Q: What does GGA-PBEsol give for V2Sc [I4/mmm]?
A: The density of states within about 0.2 eV of the Fermi level is 0.994 states/eV per atom, the mean Fermi velocity is 2.673 10⁵ m/s, the shear modulus (Hill average) is 54.32 GPa, the Young's modulus (Hill average) is 140.7 GPa, the elastic constant C11 is 199.4 GPa and the elastic constant C12 is 74.27 GPa.